DFT results

bare anatase TiO2(101) surface, etch step HCl(g) → Cl (on 1 Ti) + H (on 1 O) (HCl splitting its H-Cl bond, starting over Ti and O), in-plane supercell area: 1.16 nm2
functional: rev-vdW-DF2//r²SCAN+rVV10
remark: not checked against measurements
E(TS) − E(adsorbed state): 0.03 eV
TS energy relative to separated reactants: -0.46 eV
energy barrier for the back reaction: 0.43 eV

a-HfO2 slab with 6.7 surface OH per nm², MoCl5 adsorbed on a full inhibitor layer of 3-hexyne (bound by hexyne + H* → C6H11*; 2.5 per nm²), less one molecule per cell,, 1.19 nm² periodic slab model
functional: transition-state theory on optB88-vdW//r²SCAN+rVV10
remark: not checked against measurements; one patch of a glass that a learned potential made; with estimated vibrations
Arrhenius activation energy for molecular desorption (400 °C): 1.43 eV
250 °C rate constant for desorption as the intact molecule, as log10(k/s⁻¹): 5.0
400 °C rate constant for desorption as the intact molecule, as log10(k/s⁻¹): 8.0
550 °C rate constant for desorption as the intact molecule, as log10(k/s⁻¹): 10.0

nitrogen at the coincidence-site-lattice interface between rhodium (111) and nitrogen-terminated TiN(111), Γ = 1/1.00 atoms/nm², 16:13 interface supercell, twisted by 13.9°, TiN lattice strained -0.4% and -0.4%
functional: DFT (PBEsol)
remark: the same calculation in r2SCAN missed its lab check; an idealized interface, with no sites tried inside the TiN
change in ideal work of separation per segregant atom, Rice-Wang thermodynamic model, segregant on the TiN fracture surface (negative if embrittling): -1.10 eV

Co(tmeda) adsorbed on Co(0001), tmeda: tetramethylethylenediamine
functional: rev-vdW-DF2
net charge of the adsorbed species by Bader analysis: 0.39 e
adsorption-induced work function change at a coverage of one adsorbate per 0.85 nm²: -2.36 eV
highest unscaled harmonic adsorbate frequency ω_max: 3023 cm-1

amorphous In-Ga-Zn oxide (In:Ga:Zn = 2:1:1), O atom (bonded to 1 In, 1 Ga and 1 Zn; 3.48 Å from the defect) at interstitial H (charge +1; as a hydroxyl; nearest metals Zn at 2.5 Å, In at 2.7 Å, In at 2.8 Å, In at 3.2 Å and In at 3.2 Å)
functional: r2SCAN meta-GGA
remark: such values missed their lab check; a learned potential made the glass
¹⁷O C_Q: 5.65 MHz
asymmetry ηQ of the quadrupole coupling tensor: 0.41

wurtzite AlN with Ca on 8.33% of the cation sites and Si on 8.33% of the cation sites, (0001) film at -2% biaxial strain, one quasi-random Al40Ca4Si4N48 cell, uniform polarization reversal through the layered hexagonal structure
functional: DFT-LDA
remark: the same calculation in r2SCAN+rVV10 missed its lab check; real films switch at far lower fields
homogeneous-switching coercive field from the path's steepest slope, forward: 47.7 MV/cm
Ec (intrinsic, max. path slope, backward): 49.2 MV/cm

a-InGaZnO4 at a low density of 5.24 g/cm³, O atom (bonded to 1 In, 1 Ga and 1 Zn; 3.65 Å from the defect) at interstitial H (charge +1; as a hydroxyl; nearest metals In at 2.6 Å, In at 2.7 Å, In at 2.7 Å, Zn at 2.7 Å and Zn at 3.6 Å)
functional: r2SCAN meta-GGA
remark: such values missed their lab check; a learned potential made the glass
¹⁷O C_Q: 4.97 MHz
asymmetry ηQ of the quadrupole coupling tensor: 0.51

amorphous Al2O3 on amorphous In3GaZn2O8, O atom (bonded to 1 H at 0.98 Å, 1 Zn at 2.13 Å and 2 In at 2.20 to 2.32 Å; bonded to the added H; 7.3 Å into the amorphous In3GaZn2O8 from the interface) at an O vacancy with added 2 H (charge +4; 5.7 Å into the amorphous In3GaZn2O8 from the interface) in a stack
functional: HSE06 hybrid DFT
remark: one small model of the interface; includes a wider rearrangement of the stack; the passivant doesn't stay bonded at the defect; the defect has rebonded away from its first site
ground-state IAO charge of O: -0.84 e

RhAl(110)/Pca2_1-HfO2(001)/RhAl(110) heterostructure under short-circuit boundary conditions, single-domain film of 8 cation layers, sharp interfaces, RhAl (CsCl structure) strained to the film lattice, P relative to cubic fluorite
functional: PBEsol on r²SCAN+rVV10 geometries
remark: the same calculation in r2SCAN+rVV10 missed its lab check; includes any change in the interface's bonding
ΔφBn on switching P from pointing toward the electrode to pointing away from it: -0.34 eV

bare Mo(110) surface relative to amorphous SiO2 with 4.1 OH nm⁻², initial uptake of Mo(C6H6)2 after the inhibitor acetic acid (100 Pa; a full layer wherever it stays), under 10 Pa of precursor
functional: transition-state theory on rev-vdW-DF2//r²SCAN+rVV10 (no better than guessing on published processes)
remark: this method missed its lab check on sticking probabilities; first steps on ideal surfaces, not a film's selectivity; one patch of a glass that a learned potential made; the slab has a lower form; this approach missed its lab check on selectivity; uptake on SiO2 is rough
log10 of the relative uptake rate on Mo(110) versus SiO2 at 150 °C: 0.1

interstitial hydrogen in amorphous indium tin zinc oxide (In:Sn:Zn = 3:1:2), 145-atom cell, configuration 4
functional: r²SCAN + transition-state theory
remark: a learned potential made the glass; not checked against measurements
hydrogen/deuterium diffusion coefficient ratio, DH/DD, at 100 °C: 1.3
hydrogen/deuterium diffusion coefficient ratio, DH/DD, at 200 °C: 1.3
hydrogen/deuterium diffusion coefficient ratio, DH/DD, at 300 °C: 1.3
hydrogen/deuterium diffusion coefficient ratio, DH/DD, at 400 °C: 1.3

gaseous Pt(CO)⁺, doublet, cation of: carbonylplatinum
functional: ωB97X-D3(BJ)
Pt–C distance: 1.875 Å

clean (100) surface of MgO, surface O atom (bonded to 4 Mg, and to Si of the adsorbate; 0.6 Å above the adsorbate-free surface's top heavy atom) beside intact adsorbed Si2Cl6, adsorbed at an areal density of 0.71/nm²
functional: r²SCAN ΔSCF on r²SCAN+rVV10 geometries
remark: its lab check passed, but had no case like this; a bond of the surface opens
O 1s binding energy (referenced to the vacuum level of the adsorbate-free surface, calibrated to one measured line): 535.97 eV
O 1s BE shift from the substrate signal: 2.10 eV
O 1s BE shift from the substrate line (initial-state part only): 2.26 eV
final-state contribution to the O 1s core-level shift relative to the substrate peak: -0.16 eV

clean α-Al2O3(0001) surface, O atom (bonded to H and C; donating an H bond to O) of intact adsorbed CF3COOH, adsorbed at an areal density of 0.73/nm²
functional: r²SCAN+rVV10
remark: at best metastable, as a reacted form is lower; a bond of the surface opens
oxygen–hydrogen bond length: 1.00 Å
oxygen–carbon bond length: 1.35 Å
H-to-acceptor separation in the H bond donated to oxygen: 1.62 Å
z coordinate relative to the highest non-hydrogen atom of the slab without adsorbate: 2.1 Å

NiAl (Pm-3m), Ar trapped at a vacancy of Ni, Ar next to 8 Al and 6 Ni
functional: r2SCAN meta-GGA
ħω_min of the three Ar normal modes (frozen host): 25 meV
Ar vibrational energy ħω (middle of three modes, frozen host lattice): 25 meV
highest vibrational mode energy ħω of Ar (host atoms fixed): 25 meV

gaseous AlMe(tBu), name: (tert-butyl)(methyl)aluminium
functional: ωB97M-V//ωB97X-D3(BJ)
Al 3p character of the excess-electron orbital in the relaxed anion: 42 %
Al 3s character of the excess-electron orbital in the relaxed anion: 30 %
C 2p character of the excess-electron orbital in the relaxed anion: 12 %
H 1s character of the excess-electron orbital in the relaxed anion: 5 %
proportion of the additional electron's orbital in the relaxed negative ion not described by the free atoms' occupied shells: 7 %
√⟨r²⟩ of the excess-electron orbital at the anion's equilibrium structure: 2.2 Å

gaseous Rh(thd)(CO)2⁻, doublet, anion of: dicarbonyl(2,2,6,6-tetramethyl-3,5-heptanedionato)rhodium
functional: ωB97X-D3(BJ)
energy of zero-point vibrations: 8.095 eV

the gas-phase reaction Fe(CO)4(thf) → Fe(CO)4 + THF, thf: tetrahydrofuran
functional: a collision-limit estimate on r²SCAN-D4//PBE0-D3(BJ)
remark: not checked against measurements; a ground state's spin is unsure
upper bound on log10(k∞/s⁻¹) at 200 °C: 10.9
upper bound on log10(k∞/s⁻¹) at 300 °C: 12.5

the gas-phase dissociative ionization e⁻ + SbF → Sb⁺ + F + 2 e⁻
functional: PBE0-D3(BJ)//ωB97X-D3(BJ)
remark: not checked against measurements; an atom's spin-orbit lowering may be too small
minimum energy thermochemically required for the reaction at 0 K: 12.81 eV

gas-phase reaction Ta(N(CH3)2)5 → Ta(CH3NCH2)(N(CH3)2)3 + HN(CH3)2
functional: ωB97M(2)//PBE0-D3(BJ)
remark: the same calculation in ωB97M-V missed its lab check on main-group barriers
activation enthalpy at 298 K (one step): 143.7 kJ/mol

BCl3 on the wurtzite ZnO (10-10) surface, bare, coverage 0.75 per nm², reacted: split into BCl2 (on O and Zn) and Cl (on Zn), 1 B-Cl bond opened
functional: RPBE-D3//r²SCAN+rVV10
remark: not checked against measurements; other products may be lower
E_ads for reactive adsorption from the gas phase (negative if exothermic): -2.69 eV

a-SiO2 slab with 4.1 surface OH per nm², reaction [C2H2N3]* + Ru(tmm)(CO)3 → [C2H2N3]Ru(tmm)(CO)2* + CO (Ru(tmm)(CO)3 = tricarbonyl(trimethylenemethane)ruthenium) at a full inhibitor layer of 1,2,4-triazole (bound by triazole + OH* → C2H2N3* + H2O; 3.4 per nm²), less one molecule per cell,, 1.45 nm² periodic slab model
functional: HSE06-D3(BJ)//r²SCAN+rVV10
remark: not checked against measurements; from a constrained structure, not a true saddle; one patch of a glass that a learned potential made; the slab has a lower form
TS energy relative to separated reactants: 1.37 eV
surface reaction barrier starting from the adsorbed state: 2.06 eV

gas-phase dissociative ionization e⁻ + AlH2(OiPr) → AlH(OiPr) + H⁺ + 2 e⁻
functional: r²SCAN-D4//ωB97X-D3(BJ)
remark: not checked against measurements
minimum energy thermochemically required for the reaction at 0 K: 17.01 eV

elementary step *HCl → *Cl + *H on Ir(111)
functional: rev-vdW-DF2
remark: this method missed its lab check
activation energy from the adsorbed reactant: 0.02 eV
transition-state energy referenced to the vapour-phase reactant: -0.26 eV

gas-phase dissociative electron attachment e⁻ + HfEt(NMe2)2 → Hf(NMe2)2 + C2H5⁻
functional: PBE0-D3(BJ)//ωB97X-D3(BJ)
remark: not checked against measurements
minimum energy thermochemically required for the reaction at 0 K: 3.18 eV

near-interface V_O, SiO2 on Si-strained Si0.75Ge0.25(001), 2.0 Å into the amorphous SiO2 from interface 1, total charge 0, reaction: Si-Si + H2 → Si-H + H-Si
functional: r²SCAN+rVV10
remark: one path at one site in one model; may include a change elsewhere in the stack; not checked against measurements
barrier height for the reverse reaction: 2.32 eV

β-Ga2O3, (Fe_{Ga} + H_{i}) complex, charge +1, spin 5/2, on the Ga site with 6 O at a mean 2.00 Å, about Cs symmetry, nucleus: Ga with 6 O at 1.93 to 2.08 Å, 3.06 Å from the atom with the most spin, mean of 2 alike
functional: DD-PBE0 on HSE06 geometries
remark: the isotropic part lacks core polarization
A_iso(⁶⁹Ga): 3.77 MHz
b(⁶⁹Ga) (axial hf term, A∥ = a + 2b): 0.74 MHz

gas-phase dissociative ionization e⁻ + BH(NMe2) → BH⁺ + NMe2 + 2 e⁻
functional: PBE0-D3(BJ)//ωB97X-D3(BJ)
remark: not checked against measurements
minimum energy thermochemically required for the reaction at 0 K: 14.42 eV

clean tungsten (110) surface, reaction MoCl5 → MoCl4* + Cl* at a full inhibitor layer of diethyl disulfide (bound by Et2S2 → 2 C2H5S*; 2.7 per nm²), less one molecule per cell,, A = 1.48 nm², P = 10 Pa
functional: transition-state theory on optB88-vdW//r²SCAN+rVV10
remark: not checked against measurements; from a constrained structure, not a true saddle; the inhibitors move aside, over an unknown barrier; with estimated vibrations
Arrhenius activation energy of the reaction from the adsorbed state at 400 °C: 0.56 eV
base-10 logarithm of the unimolecular rate constant from the adsorbed state in s⁻¹ at 400 °C: 9.0
common logarithm of the rate coefficient for the reverse process (per second) at 400 °C: 12.3
log10 of the forward turnover frequency in s⁻¹ at 400 °C, neglecting the reverse reaction: 4.1

CuAl2 (#140), C_i-H_i defect pair, θ-phase structure, supercell of 96 sites, pair separation 4.55 Å, no shared host neighbors, C with 4 Al neighbors, H with 2 Al neighbors
functional: PBEsol on rescaled r²SCAN geometries
remark: not checked against measurements
pair binding energy (positive when binding is favorable): 0.035 eV

isolated neutral Mn–Cd atom pair, minimum-energy electronic state among those found
functional: scalar-relativistic r²SCAN
energy of the next electron configuration found above the lowest at 1.6 Å separation: 0.34 eV
energy of the next electron configuration found above the lowest at 1.8 Å separation: 0.48 eV
energy of the next electron configuration found above the lowest at 2 Å separation: 0.33 eV
energy of the next electron configuration found above the lowest at 2.2 Å separation: 0.13 eV
energy of the next electron configuration found above the lowest at 2.4 Å separation: 0.10 eV
energy of the next electron configuration found above the lowest at 2.6 Å separation: 0.34 eV

gas-phase reaction CoI(CO)⁻ → Co(CO) + I⁻
functional: ωB97M-V//ωB97X-D3(BJ)
remark: not checked against measurements; unsure, as CCSD(T) disagrees; spin-contaminated
reaction energy for dissociation at 0 K: 2.27 eV